First-principles data

MnFe₂Ni (space group No. 139), +2% biaxial (001) strain at constant perpendicular cell length by HSE12s → largest spin moment on one atom 4.185 μB
CeZrPd₂Sb₂ (space group No. 12), +1.5% uniaxial strain parallel to [112̄0] by r²SCAN → largest spin moment on one atom 0.981 μB
YbNi₄Zn (space group No. 216) by r²SCAN (remark: 4f moments left out) → largest spin moment on one atom 0.362 μB
NbCoSi (space group No. 216), cell parameters taken from VCoSi by LDA → largest spin moment on one atom 0.000 μB
HfFeIrAl (space group F-43m), on the lattice of HfFeIrIn by PBEsol+SOC → largest spin moment on one atom 0.001 μB
Pb₂VO₄ (space group No. 139), cell parameters taken from Ba₂VO₄ by HSE06 → largest spin moment on one atom 0.849 μB
Lu₃MoO₆ (space group No. 148) by mBEEF → largest spin moment on one atom 2.499 μB
PbRe2O6 (space group P-31m) by HSE06 → largest spin moment on one atom 1.247 μB
Mn7S3Te4 (space group Imm2), on the lattice of Zn7S3Te4 by HISS → largest spin moment on one atom 4.623 μB
Sr₂CoZnO₂Se₂ (space group No. 156) by PBEsol+SOC (remark: not the ground state) → largest spin moment on one atom 2.307 μB, largest orbital moment on one atom, in size 0.160 μB
Sr₂MnZnO₂Se₂ (space group No. 8) by HSE06 → largest spin moment on one atom 4.041 μB
alpha-O (space group C2/m), at 3 GPa by rVV10 → largest spin moment on one atom 0.644 μB
NiC₂N₂Se₂ (space group No. 12) by HSE06 → largest spin moment on one atom 1.530 μB
FeNO2F6 (space group Cmmm), at 6 GPa by PBEsol+SOC → largest spin moment on one atom 2.242 μB, largest orbital moment on one atom, in size 0.007 μB
Au2RuBr6 (space group R-3) by optB88-vdW → largest spin moment on one atom 0.238 μB
cubic double perovskite Sr₂MnTeO₆ by HSE12s (remark: not the ground state) → largest spin moment on one atom 4.424 μB, Poisson's ratio (Hill average) 0.269, longitudinal speed of sound in a polycrystal 6.457 km/s, transverse speed of sound in a polycrystal 3.628 km/s, elastic Debye temperature 513.2 K
Cu₂MoBr₆ (space group No. 148) by HSEsol → largest spin moment on one atom 1.720 μB
VInF₃ (space group No. 221) by PBEsol → largest spin moment on one atom 2.303 μB
Cu2CrScO4 (space group C2/m) by mBEEF → largest spin moment on one atom 2.935 μB
Nd₂W₂O₉ (space group No. 2) by MGGAC → largest spin moment on one atom 2.703 μB
LiRuF₆ (space group No. 149), +3% biaxial (112̄0) strain at constant perpendicular cell length by DD-PBE0 → largest spin moment on one atom 1.986 μB
Fe₂CuAl₃ (space group No. 123), +1.5% uniaxial strain parallel to [110] by HSE06 (remark: doubtful: a missing or small moment may come from starting with too little spin, or none) → largest spin moment on one atom 0.002 μB
CrMo (space group No. 227), cell parameters taken from VMo by r²SCAN → largest spin moment on one atom 0.000 μB
CsAg₂CeCl₆ (space group No. 146), cell parameters taken from CsNa₂CeCl₆ by MGGAC → largest spin moment on one atom 1.045 μB
Hf2ZrVN4 (space group P4mm) by r²SCAN+SOC (remark: not the ground state; doubtful) → largest spin moment on one atom 0.090 μB
CuF (space group I4/mmm) by HSE06 → largest spin moment on one atom 0.000 μB
CsFeF₆ (space group No. 166) by TM → largest spin moment on one atom 2.333 μB
AgMn₂GaSe₄ (space group No. 121), cell parameters taken from AgCd₂GaSe₄ by PBE0 → largest spin moment on one atom 4.622 μB
ZnCrF₆ (space group No. 148), +2.4% uniaxial strain parallel to [0001] by HISS → largest spin moment on one atom 1.732 μB, energy relative to the unstrained cell 1.520 meV/atom, uniaxial stress, positive in tension 1.645 GPa
Gd₃CuAg₂O₆ (space group No. 12) by DD-RSH-CAM → largest spin moment on one atom 6.981 μB
ordered Mo₀.₅W₀.₅F₅ (space group No. 2) by LDA → largest spin moment on one atom 0.960 μB
Ba₂IrBiO₆ (space group No. 2) by HSE06 → largest spin moment on one atom 1.045 μB